Task: estimate the PBEsol result for ordered Mg0.5Hg0.5I (P6_3/mmc, #194) (remark: without LO-TO splitting).
Answer: top optical phonon 295 cm⁻¹

Q: What does SevenNet-0 (machine-learned potential) give for Mg2TiTaN4 (P2/m, #10) (remark: without LO-TO splitting)?
A: The top optical phonon is 527 cm⁻¹.